α-cristobalite-type SiO2(101) with a surface fluorine concentration of 4.9 × 10¹⁸ atoms m⁻², C atom (bonded to 3 H and N; one of 8 alike) of intact adsorbed Sn(NMe2)4, coverage = 0.61/nm2; r2SCAN ΔSCF on r2SCAN+rVV10 geometries (remark: not checked against measurements); core-level C 1s binding-energy shift (relative to C bonded to 3 H and N in gaseous Sn(NMe2)4): 0.81 eV; initial-state part of the C 1s shift (relative to C bonded to 3 H and N in gaseous Sn(NMe2)4): 1.25 eV; final-state (screening) part of the C 1s shift (relative to C bonded to 3 H and N in gaseous Sn(NMe2)4): -0.44 eV
β-Si3N4 (0001) with surface densities of 6.0 nm⁻² for NH2 and 6.0 nm⁻² for NH, C atom (in a molecule with no bond to the surface; bonded to 2 H, O and C; one of 4 alike) of intact adsorbed Si(OEt)4, coverage = 0.67/nm2; HSE06 ΔSCF on r2SCAN+rVV10 geometries (remark: not checked against measurements); core-level C 1s binding-energy shift (relative to C bonded to 2 H, O and C in gaseous Si(OEt)4): -0.97 eV
amorphous HfO2 with 6.7 OH per nm², C atom (bonded to 3 H and N; one of 6 alike) of intact adsorbed Al(NMe2)3, coverage 0.84 per nm²; r2SCAN ΔSCF on r2SCAN+rVV10 geometries (remark: not checked against measurements; one small patch, and a learned potential made the glass; at best metastable, as a reacted form is lower); core-level C 1s binding-energy shift (relative to C bonded to 3 H and N in gaseous Al(NMe2)3): -1.08 eV; initial-state part of the C 1s shift (relative to C bonded to 3 H and N in gaseous Al(NMe2)3): 0.15 eV; final-state (screening) part of the C 1s shift (relative to C bonded to 3 H and N in gaseous Al(NMe2)3): -1.23 eV
OH- and H-passivated Si(100)-2×1 (one of each per dimer, OH lining one side of the row and H the other), C atom (in C5H2F6O2; bonded to 3 F and C; one of 2 alike) of reacted hexafluoroacetylacetone (enol) (inserted into a surface Si-Si bond), coverage = 0.85/nm2; PBEsol ΔSCF on r2SCAN+rVV10 geometries (remark: not checked against measurements; the surface is metastable, as it has a lower form; other products may be lower; less sure, as electrons probably drifted into a level that the hole pulls down); core-level C 1s binding-energy shift (relative to C bonded to 3 F and C in gaseous Hhfac, a mean over 2 such atoms): -2.59 eV
monoclinic ZrO2(-111) hydroxylated to 4.5 bridged OH groups/nm², C atom (bonded to H, 2 C and Pt, and to Zr of the surface) of intact adsorbed Pt(MeCp)Me3, coverage = 0.75/nm2; HSE06 ΔSCF on r2SCAN+rVV10 geometries (remark: not checked against measurements); core-level C 1s binding-energy shift (relative to C bonded to H, 2 C and Pt in gaseous Pt(MeCp)Me3, 1.41, 1.43 and 2.33 Å from its heavy neighbours): -1.07 eV
bare Cu(111), C atom (bonded to 3 H and O) of intact adsorbed OCH3, coverage 1.14 per nm²; PBEsol ΔSCF on r2SCAN+rVV10 geometries (remark: not checked against measurements); core-level C 1s binding-energy shift (relative to C bonded to 4 H in gaseous CH4, after adding the adsorbate-free surface's work function): -0.19 eV
α-Al2O3 (0001) (hydroxylated, bridging OH: 15.3 nm⁻²), C atom (in a molecule with no bond to the surface; bonded to 3 H and C) of intact adsorbed butanal, coverage = 0.73/nm2; PBEsol ΔSCF on r2SCAN+rVV10 geometries (remark: not checked against measurements); core-level C 1s binding-energy shift (relative to C bonded to 3 H and C in gaseous butanal): -1.04 eV
p(2×2)-O/Pt(111) (0.25 ML, fcc hollow), C atom (in C9H9O3Ru; bonded to 3 H and C) of the adsorbed product of the step Ru(dmbd)(CO)3 → C9H9O3Ru* + H* (Ru(dmbd)(CO)3 dissociates at a C-H bond of one of the diene's methyls; dmbd = 2,3-dimethylbutadiene), coverage = 0.94/nm2; RPBE ΔSCF on r2SCAN+rVV10 geometries (remark: not checked against measurements; the program warned about the relaxation's electronic state; the product may have lower forms); core-level C 1s binding-energy shift (relative to C bonded to 3 H and C in gaseous Ru(dmbd)(CO)3, after adding the adsorbate-free surface's work function): -1.00 eV
clean W(110) surface, C atom (in C8H21N2Si; bonded to 3 H and C, and to W of the surface) of reacted SiH2(NEt2)2 (split into C8H21N2Si (on W) and H (on W)), coverage = 0.67/nm2; RPBE ΔSCF on r2SCAN+rVV10 geometries (remark: not checked against measurements; other products may be lower); core-level C 1s binding-energy shift (relative to C bonded to 3 H and C in gaseous SiH2(NEt2)2, after adding the adsorbate-free surface's work function): -0.36 eV